{"compound": "interstitial H near the interface of HfO2/SiO2 on Si(001)", "system": "0.2 Å into the Si from interface 1, the upper (001) face of Si against SiO2, bonded to 2 Si at charge +1, bonded to 1 Si at charge -1", "method": "HSE06", "remark": "one site in one model; this method missed its lab check; includes rebonding", "vertical level above valence band of Si (charge +1 to 0) [eV]": 1.09, "relaxation energy after the vertical transition (charge +1 to 0) [eV]": 0.37, "vertical level above valence band of Si (charge 0 to +1) [eV]": 0.25, "relaxation energy after the vertical transition (charge 0 to +1) [eV]": 0.46, "mass-weighted displacement ΔQ between the charge states (+1/0) [amu^½ Å]": 5.5}
{"compound": "oxygen vacancy (V_O) in the vicinity of the SiO2/Si(001) interface", "system": "0.2 Å into the Si from interface 2, at a site bonded to 2 Si", "method": "HSE06", "remark": "one site in one model; one charge is only metastable; this method missed its lab check", "vertical level above valence band of Si (charge +2 to +1) [eV]": 0.00, "relaxation energy after the vertical transition (charge +2 to +1) [eV]": 0.15, "mass-weighted displacement ΔQ between the charge states (+2/+1) [amu^½ Å]": 2.5}
{"compound": "O vacancy near the interfaces of Hf0.5Zr0.5O2 over SiO2 on Si(001)", "system": "2.8 Å into the amorphous Hf0.5Zr0.5O2 from interface 3, the second interface of SiO2 with Hf0.5Zr0.5O2, at a site bonded to 1 Hf + 3 Zr", "method": "HSE06", "remark": "one site in one model; a metastable level; this method missed its lab check", "vertical level above valence band of Si (charge +1 to 0) [eV]": 1.25, "relaxation energy after the vertical transition (charge +1 to 0) [eV]": 0.93, "mass-weighted displacement ΔQ between the charge states (+1/0) [amu^½ Å]": 3.4}
{"compound": "Si dangling bond with three Si back-bonds in the near-interface region of Si(001) covered by HfO2", "system": "0.7 Å into the Si from interface 2, the lower (001) face of Si against HfO2", "method": "HSE06", "remark": "one site in one model; this method failed its lab check; includes rebonding", "vertical level above valence band of Si (charge 0 to -1) [eV]": 0.66, "relaxation energy after the vertical transition (charge 0 to -1) [eV]": 0.61, "mass-weighted displacement ΔQ between the charge states (0/-1) [amu^½ Å]": 6.5}
{"compound": "oxygen vacancy (V_O) in the vicinity of the Si4O5N2/Si(001) interface", "system": "0.6 Å into the amorphous Si4O5N2 from interface 1, at a site bonded to 2 Si", "method": "HSE06", "remark": "one site in one model; one charge is only metastable; this method missed its lab check", "vertical level above valence band of Si (charge +2 to +1) [eV]": 0.25, "relaxation energy after the vertical transition (charge +2 to +1) [eV]": 0.34, "mass-weighted displacement ΔQ between the charge states (+2/+1) [amu^½ Å]": 3.8}
{"compound": "an N vacancy near the interface of Si3N4 on Si(111)", "system": "3.6 Å into the amorphous Si3N4 from interface 2, at a site bonded to 3 Si", "method": "HSE06", "remark": "one site in one model; one charge is only metastable; the glass itself may hold the carrier; includes a wider rearrangement of the stack; the carrier is trapped on other atoms nearby; its rebonding leaves an atom further out short of a bond; not converged with the cell's size; this method missed its lab check; includes rebonding", "vertical level above valence band of Si (charge 0 to +1) [eV]": 0.06, "relaxation energy after the vertical transition (charge 0 to +1) [eV]": 1.37, "mass-weighted displacement ΔQ between the charge states (+1/0) [amu^½ Å]": 10.6}